Compound & Symmetry & Method & Remark & Pt5In–Pt5Sn mixing energy (C2/m endmembers as reference) [meV per atom] \\
\hline
monoclinic Pt10InSn & C2/m & TPSS & doubtful: it includes the strain energy of another functional's geometry & -2.963 \\